At the DFT (PBEsol) level, Cu₃TaS₃Te [R3m, No. 160] (-2% uniaxial deformation along [1-100]) shows an electron effective mass of 1.12 m_0. According to DFT (PBEsol), Cu3CoPtNi [P4mm] has a computed energy gap of 0.00 eV. According to PET-OMat-S (machine-learned potential), Cr₅Fe [Cmmm, No. 65] has a volume per atom of 11.5 A^3/atom. According to MACE-MPA-0 (machine-learned potential), SrScAlSe₄ [P4/nbm, No. 125] has an elastic modulus C44 of 4.55 GPa, a Poisson's ratio (Hill) of 0.341, an isotropic aggregate V_P of 3.288 km s⁻¹, a transverse acoustic velocity v_T in polycrystalline form of 1.617 km s⁻¹ and a Debye temperature Θ_D from the average sound velocity of 174.8 K. According to PET-OMat-S (machine-learned potential), tetragonal Mo5Si3 [I4/mcm] (+1.5% uniaxial strain along [110]) has a ΔE vs. the undeformed cell of 3.206 meV/atom and an axial stress under uniaxial loading (tensile positive) of 4.736 GPa. At the r2SCAN meta-GGA level, H-type La₂Si₂O₇ shows a static dielectric constant κ of 14.0. According to LAK, Ca₂AuCu₄As₃ [P-4m2, No. 115] (remark: doubtful: it includes the strain energy of another functional's geometry) has an enthalpy of formation of -0.46 eV atom⁻¹. According to PET-OMat-S (machine-learned potential), Na₂CuSnCl₆ [R3, No. 146] has a Voigt–Reuss–Hill shear modulus of 6.68 GPa, a VRH-averaged elastic modulus E of 18.66 GPa, an elastic modulus C11 of 41.95 GPa, an elastic modulus C12 of 24.52 GPa, an elastic modulus C13 of 23.13 GPa and an elastic modulus C33 of 43.57 GPa. At the r2SCAN meta-GGA level, In₃Ga₄P₃Sb₄ [R3m, No. 160] (at a pressure of 8 GPa) shows a volume per atom of 24.7 A^3/atom. At the HSE12 level, Pd₂AuAgSn₄ [P-3m1, No. 164] (+0.5% uniaxial deformation along [0001]) shows a volume per atom of 21.3 A^3/atom. According to DFT-LDA, Sr₅Ag [P4/mmm, No. 123] has a B_0 of 25 GPa. At the HSE06 hybrid DFT level, Nb₂MoReSe₈ [P3m1, No. 156] (-3% equibiaxial strain in (0001)) shows a computed energy gap of 0.00 eV. According to r2SCAN+rVV10, Ti₂Nb₃Ru₅ [P4/mmm, No. 123] has an enthalpy of formation of -0.48 eV atom⁻¹. According to HSE12, CdClI [P2₁/m, No. 11] has a computed smallest valence-to-conduction band gap at the same k-point of 3.868 eV. According to HSE06 hybrid DFT, TaNiGa [Cmcm, No. 63] ((010)-plane biaxial strain: -3%, cell clamped out of plane) has a computed energy gap of 0.00 eV. At the RPA@r2SCAN level, fluorite-type SiO2 [Fm-3m] shows a ΔE (vs. Pa-3 phase) of 804.7 meV/atom. According to r2SCAN meta-GGA, Ca3Ag4In2 [C2/m] (+2.4% uniaxial strain along [100], other dimensions held) has an average nearest-neighbour interatomic distance of 2.940 Å, a minimum first-shell coordination distance d_min of Ca of 3.124 Å and a maximum first-shell bond length around calcium of 3.872 Å. At the HSE06+D3(BJ) level, C₁₈H₁₀Cl₂O₂S₂ [P-1, No. 2] (at a pressure of 3 GPa) (remark: doubtful) shows an electron effective mass of 4.12 m_0. At the SevenNet-l3i5 (machine-learned potential) level, GdPtAl4Ge2 [R-3m] shows a softest optical mode frequency at q = 0 (negative if unstable) of 50.98 1/cm. According to r2SCAN+D3(BJ), Y2TaN3O [Immm] (at 15 GPa) has a computed smallest valence-to-conduction band gap at the same k-point of 0.385 eV. According to DFT (PBEsol), AgSn₂InTe₄ [P2/m, No. 10] ((100)-plane biaxial strain: +3%, cell clamped out of plane) has a computed energy gap of 0.00 eV. According to DFT-LDA, Rb₂InAsBr₆ [R-3, No. 148] has a volume per atom of 32.8 A^3/atom. At the HSE06 hybrid DFT level, Au3GaTe4 [I-42m] shows a mean density of states in a window of roughly ±0.2 eV centred on E_F of 0.489 states/eV per atom. At the EAM (force field) level, Ta5Au3 [P4/mmm] (remark: doubtful: it relaxed to a cell whose proportions differ from the given one's by over 8%) shows a softest optical mode frequency at q = 0 (negative if unstable) of 22.07 1/cm.